First-principles data

monoclinic ordered Hf0.625Ti0.375C [C2/m] by DFT-r2SCAN (remark: doubtful: the cell and its end members may not have kept one structure) → energy of mixing from TiC and HfC in the P63/mmc structure 35.34 meV/atom